DFT results

## nickel disilicide (NiSi2) (space group Fm-3m), H_i migration, tunneling neglected
r2SCAN + harmonic transition-state theory results
remark: not checked against measurements; most of the impurity would be trapped at vacancies, so a measured diffusivity would be lower; reaching this path from the most stable site may cost more
diffusion isotope effect D_D/D_H (T = 100 °C): 0.92
diffusion isotope effect D_D/D_H (T = 400 °C): 0.75
diffusion isotope effect D_D/D_H (T = 800 °C): 0.71